Simulation summary

cubic ZnTe, Al on the Zn site (Al(Zn)), charge +1, Td symmetry, local vibrational mode: the only one, 3-fold degenerate by r2SCAN => mode kinetic energy fraction on the defect Al 0.88, largest single-atom fractional contribution to the mode kinetic energy among the 4 Te neighbors 2.65 Å away from the Al of the defect 0.03, squared amplitude of the normalized mass-weighted eigenvector on a Te atom 2.65 Å from the defect Al, 2nd largest of 4 such values 0.03, kinetic energy fraction of the mode localised on the 3rd largest contributor of the 4 Te neighbours at 2.65 Å from the defect Al 0.03, fraction of the mode's kinetic energy on a Te atom 2.65 Å from the defect's Al atom (4th largest fraction among 4 such atoms) 0.03
a 6-atom Ru cluster on β-Si3N4(10-10) with 4.5 NH2 and 4.5 NH per nm², lowest form found, unreacted with the surface by HSE06+D3(BJ)//r2SCAN+rVV10 (remark: the same calculation in r2SCAN+rVV10 missed its lab check; rests on an intact structure that is metastable against reacting with the surface) => splitting energy into 4-atom + 2-atom adsorbed clusters 3.28 eV